orthorhombic B1 Ge1 Mn1 O5 (#58) was studied in r²SCAN+U, where its volume equals 10.4 Å³/atom. the tetragonal Be4 C3 Si1 (116) surface (#119) was studied in r2SCAN meta-GGA, where its ionization potential equals 5.06 eV. Within r2SCAN meta-GGA, orthorhombic gallium tungsten nitride (Ga$_2$WN$_4$) (#31) is found to have a density of 7.80 g/cm³, an energy above competing phases of 275 meV/atom and a cohesive energy of 4.99 eV/atom. Within r²SCAN+rVV10, rhombohedral NbIn$_3$Sn intermetallic (#166) is found to have a volume of 26.8 Å³/atom.